Computed values

Al2Sc (Fd-3m), randomly placed Al atoms on Sc sites, 5.9 per 100 lattice sites, or 18% of the Sc sites
functional: GGA-PBEsol
typical distance from Sc to the nearest Sc: 3.26 Å
typical distance from Sc to the nearest Al: 3.05 Å
typical distance from Al to the nearest Al: 2.64 Å

Al3Sc (Pm-3m), randomly distributed substitutional Al on Sc sites, 12.0 per 100 lattice sites, or 48% of the Sc sites
functional: GGA-PBEsol
typical distance from Sc to the nearest Sc: 4.00 Å
typical distance from Sc to the nearest Al: 2.84 Å
typical distance from Al to the nearest Al: 2.83 Å

ScSi (Cmcm), randomly distributed Sc vacancies, 6.2 per 100 lattice sites, or 12% of the Sc sites
functional: GGA-PBEsol
typical distance from Sc to the nearest Sc: 3.27 Å
typical distance from Sc to the nearest Si: 2.73 Å
typical distance from Si to the nearest Si: 2.39 Å